Computed values

HSE06 predicts that the W interstitial (W$_{\mathrm{i}}$) in m-HfO$_2$ (net spin 0 μB at charge 0 and 1 μB at charge -1) (remark: the spin is unsure; a lower electronic state was found; the carrier changes its orbital on the way; from an extrapolated curve; such barriers missed their lab check, and real ones can be far lower) has a classical capture barrier from the configuration-coordinate curves (electron capture at charge 0) of 0.19 eV and a Marcus capture barrier (electron capture at charge 0) of 0.08 eV.

HSE06 predicts that Ga on Si's site next to Zr on Si's site in α-quartz SiO2 in P3221 (net spin 2 μB at charge +1 and 1 μB at charge 0, in a metastable form at charge +1) (remark: the same atoms are lower as another defect; from an extrapolated curve; such barriers missed their lab check, and real ones can be far lower) has a classical capture barrier from the configuration-coordinate curves (hole capture at charge 0) of 0.20 eV and a Marcus capture barrier (hole capture at charge 0) of 0.21 eV.

r²SCAN gives Zr-site Mg (MgZr) in m-ZrO$_2$ (net spin 1 μB at charge -1 and 0 μB at charge -2) (remark: one charge is never the lowest (negative U); the host also self-traps holes; from an extrapolated curve; such barriers missed their lab check, and real ones can be far lower) a classical capture barrier from the configuration-coordinate curves (hole capture at charge -2) of 0.03 eV and a Marcus capture barrier (hole capture at charge -2) of 0.07 eV.

DD-r2SCAN predicts that the vacancy–Ga complex (VO–GaHf) in ordered Hf$_{0.5}$Zr$_{0.5}$O$_2$ in Pc (on the O site with 2 Hf + 1 Zr neighbours at a mean 2.11 Å, net spin 1 μB at charge -2 and 0 μB at charge -3) (remark: it has rearranged away from the named sites; such barriers missed their lab check, and real ones can be far lower) has a classical capture barrier from the configuration-coordinate curves (electron capture at charge -2) of 0.01 eV and a Marcus capture barrier (electron capture at charge -2) of 0.01 eV.

HSE06 predicts that Y-site Sn (SnY) in cubic Y$_2$O$_3$ in Ia$\bar{3}$ (on the Y site with 6 O neighbours at a mean 2.28 Å, net spin 1 μB at charge 0 and 0 μB at charge -1) (remark: one charge is never the lowest (negative U); such barriers missed their lab check, and real ones can be far lower) has a classical capture barrier from the configuration-coordinate curves (electron capture at charge 0) of 0.15 eV and a Marcus capture barrier (electron capture at charge 0) of 0.10 eV.

DD-r2SCAN gives Ti-site Sn (SnTi) in anatase TiO$_2$ in I4$_1$/amd (net spin 1 μB at charge +1 and 0 μB at charge 0) (remark: such barriers missed their lab check, and real ones can be far lower) a classical capture barrier from the configuration-coordinate curves (electron capture at charge +1) of 0.69 eV.

HISS gives Re on Sn's site in rutile SnO2 (net spin 0 μB at charge +3 and 1 μB at charge +2) (remark: such barriers missed their lab check, and real ones can be far lower) a classical capture barrier from the configuration-coordinate curves (electron capture at charge +3) of 1.23 eV, a Marcus capture barrier (electron capture at charge +3) of 1.23 eV, a classical capture barrier from the configuration-coordinate curves (hole capture at charge +2) of 0.02 eV and a Marcus capture barrier (hole capture at charge +2) of 0.02 eV.

DD-r2SCAN predicts that In-site Re (ReIn) in bixbyite In$_2$O$_3$ (on the In site with 6 O neighbours at a mean 2.18 Å, net spin 2 μB at charge +2 and 3 μB at charge +1, in a metastable form at charge +2) (remark: from an extrapolated curve; such barriers missed their lab check, and real ones can be far lower) has a classical capture barrier from the configuration-coordinate curves (electron capture at charge +2) of 0.04 eV.

HISS gives Ga-site Sb (SbGa) in monoclinic Ga$_2$O$_3$ (on the Ga site with 6 O neighbours at a mean 2.00 Å, net spin 0 μB at charge +2 and 1 μB at charge +1) (remark: one charge is never the lowest (negative U); the host also self-traps holes; such barriers missed their lab check, and real ones can be far lower) a classical capture barrier from the configuration-coordinate curves (hole capture at charge +1) of 1.48 eV.

r²SCAN predicts that O-site As (AsO) in wurtzite ZnO (net spin 1 μB at charge 0 and 0 μB at charge -1) (remark: such barriers missed their lab check, and real ones can be far lower) has a classical capture barrier from the configuration-coordinate curves (electron capture at charge 0) of 0.08 eV, a Marcus capture barrier (electron capture at charge 0) of 0.08 eV and a Marcus capture barrier (hole capture at charge -1) of 0.19 eV.

DD-r2SCAN gives the vacancy–O complex (VN–ON) in wurtzite GaN (net spin 0 μB at charge +2 and 1 μB at charge +1, in a metastable form at charge +2) (remark: the pair isn't bound at some charges; from an extrapolated curve; such barriers missed their lab check, and real ones can be far lower) a classical capture barrier from the configuration-coordinate curves (electron capture at charge +2) of 0.04 eV.

HISS gives Mg on Zn's site next to N on O's site in InGaZnO4 in P2/m (with its cations ordered, on the O site with 2 Ga + 2 Zn neighbours at a mean 2.03 Å, net spin 1 μB at charge +2 and 0 μB at charge +1, in a metastable form at charge +2) (remark: one charge is never the lowest (negative U); the pair isn't bound at some charges; from an extrapolated curve; such barriers missed their lab check, and real ones can be far lower) a classical capture barrier from the configuration-coordinate curves (hole capture at charge +1) of 0.00 eV.

HISS gives Zn-site Ni (NiZn) in zinc-blende ZnS (net spin 2 μB at charge 0 and 1 μB at charge -1) (remark: such barriers missed their lab check, and real ones can be far lower) a classical capture barrier from the configuration-coordinate curves (electron capture at charge 0) of 1.17 eV and a Marcus capture barrier (electron capture at charge 0) of 1.11 eV.

HISS predicts that Ti-site Ag (AgTi) in tetragonal SrTiO$_3$ in I4/mcm (net spin 0 μB at charge +1 and 1 μB at charge 0) (remark: the same atoms are lower as another defect; one charge is never the lowest (negative U); the carrier changes its orbital on the way; depends on the cell's size; may include a distortion of the host itself; from an extrapolated curve; such barriers missed their lab check, and real ones can be far lower) has a classical capture barrier from the configuration-coordinate curves (electron capture at charge +1) of 0.51 eV.

DD-r2SCAN predicts that Al-site Hf (HfAl) in wurtzite AlN (net spin 0 μB at charge +1 and 1 μB at charge 0) (remark: from an extrapolated curve; such barriers missed their lab check, and real ones can be far lower) has a classical capture barrier from the configuration-coordinate curves (electron capture at charge +1) of 0.06 eV.

HSE06 gives interstitial H in ZnTe in F-43m (net spin 0 μB at charge +1 and 1 μB at charge 0) (remark: one charge is never the lowest (negative U); such barriers missed their lab check, and real ones can be far lower) a classical capture barrier from the configuration-coordinate curves (electron capture at charge +1) of 0.00 eV, a Marcus capture barrier (electron capture at charge +1) of 0.00 eV, a classical capture barrier from the configuration-coordinate curves (hole capture at charge 0) of 0.78 eV and a Marcus capture barrier (hole capture at charge 0) of 0.27 eV.

DD-r2SCAN predicts that the H–C complex (H$_{\mathrm{i}}$–C$_{\mathrm{i}}$) in 4H-SiC (net spin 0 μB at charge +1 and 1 μB at charge 0) (remark: such barriers missed their lab check, and real ones can be far lower) has a classical capture barrier from the configuration-coordinate curves (electron capture at charge +1) of 1.47 eV, a Marcus capture barrier (electron capture at charge +1) of 1.39 eV, a classical capture barrier from the configuration-coordinate curves (hole capture at charge 0) of 0.56 eV and a Marcus capture barrier (hole capture at charge 0) of 0.46 eV.

HISS predicts that Ni on La's site in hexagonal La2O3 in P-3m1 (net spin 3 μB at charge 0 and 2 μB at charge -1) (remark: the carrier changes its orbital on the way; from an extrapolated curve; such barriers missed their lab check, and real ones can be far lower) has a classical capture barrier from the configuration-coordinate curves (electron capture at charge 0) of 1.30 eV.

HISS predicts that Ge-site Mo (MoGe) in argutite (GeO$_2$) (net spin 0 μB at charge +2 and 1 μB at charge +1) (remark: such barriers missed their lab check, and real ones can be far lower) has a classical capture barrier from the configuration-coordinate curves (electron capture at charge +2) of 1.52 eV, a Marcus capture barrier (electron capture at charge +2) of 1.95 eV, a classical capture barrier from the configuration-coordinate curves (hole capture at charge +1) of 0.00 eV and a Marcus capture barrier (hole capture at charge +1) of 0.00 eV.

HISS predicts that the Ag interstitial (Ag$_{\mathrm{i}}$) in α-Al$_2$O$_3$ in R$\bar{3}$c (net spin 0 μB at charge +1 and 1 μB at charge 0) (remark: the same atoms are lower as another defect; one charge is never the lowest (negative U); from an extrapolated curve; such barriers missed their lab check, and real ones can be far lower) has a classical capture barrier from the configuration-coordinate curves (electron capture at charge +1) of 0.02 eV and a Marcus capture barrier (electron capture at charge +1) of 0.00 eV.

r²SCAN gives the Na–Zn complex (Na$_{\mathrm{i}}$–Zn$_{\mathrm{Si}}$) in diamond cubic Si in Fd$\bar{3}$m (net spin 1 μB at charge 0 and 0 μB at charge -1) (remark: less sure for a partly filled level; depends on the cell's size; from an extrapolated curve; such barriers missed their lab check, and real ones can be far lower) a classical capture barrier from the configuration-coordinate curves (electron capture at charge 0) of 0.75 eV.

HISS gives O on N's site in Si2N2O in Cmc21 (net spin 0 μB at charge -1 and 1 μB at charge -2, in a metastable form at charge -2) (remark: one charge is never the lowest (negative U); such barriers missed their lab check, and real ones can be far lower) a classical capture barrier from the configuration-coordinate curves (electron capture at charge -1) of 0.40 eV.

HISS gives Mg on Si's site next to Si on N's site in beta-Si3N4 in P63/m (on the N site with 3 Si neighbours at a mean 1.73 Å, net spin 1 μB at charge 0 and 0 μB at charge -1, in a metastable form at charge -1) (remark: such barriers missed their lab check, and real ones can be far lower) a classical capture barrier from the configuration-coordinate curves (electron capture at charge 0) of 0.51 eV and a Marcus capture barrier (electron capture at charge 0) of 0.44 eV.

DD-r2SCAN gives Ga on As's site next to a vacancy of As in zinc-blende GaAs in F-43m (net spin 0 μB at charge +1 and 1 μB at charge 0, in a metastable form at charge 0) (remark: from an extrapolated curve; such barriers missed their lab check, and real ones can be far lower) a classical capture barrier from the configuration-coordinate curves (electron capture at charge +1) of 0.01 eV.

HISS gives B-site Mg (MgB) in h-BN (net spin 2 μB at charge +1 and 1 μB at charge 0) (remark: it has rearranged away from the named sites; such barriers missed their lab check, and real ones can be far lower) a classical capture barrier from the configuration-coordinate curves (hole capture at charge 0) of 0.19 eV and a Marcus capture barrier (hole capture at charge 0) of 0.12 eV.

r²SCAN predicts that Zn-site Fe (FeZn) in zinc-blende ZnSe in F$\bar{4}$3m (net spin 5 μB at charge +1 and 4 μB at charge 0) (remark: such barriers missed their lab check, and real ones can be far lower) has a classical capture barrier from the configuration-coordinate curves (electron capture at charge +1) of 1.66 eV, a Marcus capture barrier (electron capture at charge +1) of 1.93 eV, a classical capture barrier from the configuration-coordinate curves (hole capture at charge 0) of 0.08 eV and a Marcus capture barrier (hole capture at charge 0) of 0.06 eV.